First-principles data

r2SCAN gives NdZnAl in P-62m a volume of 21.8 Å³ per atom.
MACE-MPA-0 (machine-learned potential) gives BaSrLaTaO6 in Cm (-3% uniaxial strain along [001]) a volume of 15.9 Å³ per atom.
PBEsol predicts that RhPdIn<sub>2</sub> in P4/mmm (starting from P4/mmm structure 1) has a volume of 16.7 Å³ per atom.
r2SCAN predicts that Rb<sub>2</sub>NbBr<sub>2</sub>I<sub>4</sub> in C2/m (uniaxial strain ε = +1% along [100]) has a volume of 39.4 Å³ per atom.
r2SCAN gives SnCdSSe in P2/m (ε<sub>biax</sub> = -2.4% in the (001) plane) a volume of 23.3 Å³ per atom.
PBEsol+D3 predicts that CsNa<sub>2</sub>As in R-3m has a volume of 31.6 Å³ per atom.
r2SCAN predicts that ZnFeCr<sub>3</sub>AlSe<sub>8</sub> in R3m (remark: not the ground state) has a volume of 20.9 Å³ per atom.
PBEsol predicts that TiCu3Al8 in C222 (at 12 GPa) has a volume of 14.0 Å³ per atom.
PET-OMAD-S (machine-learned potential) predicts that PbCdSnSe<sub>3</sub> in P3m1 has a volume of 25.6 Å³ per atom.
PBEsol predicts that MgTi<sub>2</sub>B<sub>6</sub> in P6/mmm has a volume of 8.7 Å³ per atom.
r2SCAN gives Nb2AlC MAX phase in P63/mmc a volume of 14.6 Å³ per atom.
HSE12 predicts that Li<sub>2</sub>MgSnTe<sub>4</sub> in I-4 has a volume of 32.7 Å³ per atom.
OFR2 gives Ta2Al in I4/mmm a volume of 17.1 Å³ per atom.
SevenNet-l3i5 (machine-learned potential) gives ScAg<sub>5</sub>As in P4/mmm (ε<sub>biax</sub> = +2% in the (001) plane) a volume of 20.1 Å³ per atom.
PBEsol predicts that Ta<sub>5</sub>W<sub>2</sub> in C2/m (ε<sub>biax</sub> = -1.5% in the (001) plane) has a volume of 16.8 Å³ per atom.
PBEsol predicts that Co<sub>3</sub>Pt<sub>2</sub> in P-3m1 (ε<sub>biax</sub> = +1.5% in the (0001) plane) has a volume of 12.9 Å³ per atom.
PBEsol predicts that LuZnSn<sub>2</sub> in P4/nmm has a volume of 21.6 Å³ per atom.
HSE06 gives Pd<sub>6</sub>SbTe<sub>2</sub> in I4mm a volume of 19.0 Å³ per atom.
PBEsol predicts that Hg<sub>3</sub>Cu<sub>7</sub> in C2/m has a volume of 14.1 Å³ per atom.
PBEsol predicts that Ca<sub>2</sub>CoAlO<sub>6</sub> in C2/m has a volume of 10.0 Å³ per atom.
r2SCAN+D3(BJ)-ATM predicts that Pt3AgCu4 in Pmm2 (-3% uniaxial strain along [010]) has a volume of 13.6 Å³ per atom.
PBEsol gives Mg4RhAu in Cmmm a volume of 17.6 Å³ per atom.
PBEsol predicts that YBa<sub>2</sub>Ag<sub>3</sub>O<sub>6</sub> in P4/mmm has a volume of 16.6 Å³ per atom.
r2SCAN+rVV10 gives CaAl<sub>2</sub>Te<sub>4</sub> in I422 a volume of 31.5 Å³ per atom.